r2SCAN gives Sr2Pt3Ge5 [Ibam] an average volume per atom of 19.8 Å^3/atom.
r2SCAN gives SrCaInGa [F-43m, #216] an unscreened free-carrier plasma energy ħω_p of 5.15 eV, a lowest-energy plasmon of 10.59 eV, a −ε_1/ε_2 at 633 nm of 1.2, an α_s (opaque sample) of 31 %, a daylight transmittance of a 10 nm film of 43 % and an average interband contribution to Im(ε) in the 800–2500 nm range of 18.
r2SCAN gives Li₂PbRuF₈ [C2/m, #12] a magnetization M of 0.00 μB per atom.
r2SCAN predicts that YbOs₂Al₁₀ [Cmcm, #63] has a DOS at the Fermi level (SOC included) of 0.63 per eV per atom.